TiZrCa₂O₆ (No. 160) by DFT-PBEsol => mean atomic volume 12.7 Å^3/atom
Al₅V (No. 167) by PET-OMat-S (machine-learned potential) => heat of formation -0.16 eV/atom
Sc₄BN₅ (No. 12) by DFT-PBE => ⟨dNN⟩ (B site, 6-fold coordination) 2.105 Å
Ba2ZrPbO6 (P4/mmm) by DFT-PBEsol => D_calc 7.372 g/cm³, ⟨dNN⟩ 2.264 Å, cell parameter a 5.963 Å, lattice constant c 4.238 Å, ⟨dNN⟩ (Pb site, 5-fold coordination) 2.138 Å